Calculated properties

Within rev-vdW-DF2, Fe on the Pt site (Fe_Pt) (site 1 of 5) in Pt5S7Se3 in P3m1 (20% Fe substitution) is found to have a D(E) averaged from about 0.4 eV below to about 0.4 eV above E_F of 0.350 states/eV per atom, a degree of spin polarisation around E_F of -43.43 %, a total spin magnetic moment of the cell of 1.412 μ_B and a largest atomic spin magnetic moment of 1.381 μ_B. Within DFT (PBE), MgAu2Al in P63/mmc is found to have a D(E) averaged from about 0.4 eV below to about 0.4 eV above E_F of 0.228 states/eV per atom. Within DFT (PBE), C15 V2Zr is found to have a D(E) averaged from about 0.4 eV below to about 0.4 eV above E_F of 1.834 states/eV per atom. Within rSCAN, a neutral Zr-site vacancy (V_Zr) in C49 ZrSi2 (simulation box of 30 atoms) is found to have a D(E) averaged from about 0.4 eV below to about 0.4 eV above E_F of 0.230 states/eV per atom. Neutral Ti on the W site (Ti_W) in TiWO4 in P-421m (simulation box of 24 atoms) was studied in optB88-vdW, where its D(E) averaged from about 0.4 eV below to about 0.4 eV above E_F equals 0.431 states/eV per atom. A neutral N interstitial in Nb in Im-3m (32-atom cell) was studied in rSCAN, where its D(E) averaged from about 0.4 eV below to about 0.4 eV above E_F equals 1.130 states/eV per atom. Zn substituting for Mg (next to 3 Ge and 9 Mg) in Mg5Ge in R32 (1 in 20) was studied in RPBE (remark: doubtful), where its D(E) averaged from about 0.4 eV below to about 0.4 eV above E_F equals 0.440 states/eV per atom. A neutral Hf-site vacancy (V_Hf) (next to 3 Se and 3 Te) in Hf2SSe2Te in P3m1 (simulation box of 24 atoms) was studied in r²SCAN+D3(BJ) (remark: doubtful), where its D(E) averaged from about 0.4 eV below to about 0.4 eV above E_F equals 0.167 states/eV per atom.